Simulation summary

HSE06 hybrid DFT run on CuAgP2N4 (space group P2221), superlattice with 2/2 periodicity finished: mean distance from Ag to its 4 nearest neighbours = 2.301 Å